DFT results

Compound	Method	Remark	Result
ScSe on 4H-SiC(0001)	DFT (r2SCAN)	-	interface energy 1.33 J/m²
film of ZrRu₂ on AlGaN₂(0001̄)	DFT (r2SCAN)	-	interface energy -1.20 J/m²
Im-3m Ta(110) on Fm-3m LaP(100)	r²SCAN+rVV10 with HSE06 band edges	this method failed a lab check: a barrier's change between two metals on one substrate	electron barrier -0.52 eV; hole barrier 0.60 eV
film of RhPb on diamond(110)	DFT (r2SCAN)	-	interface energy 4.03 J/m²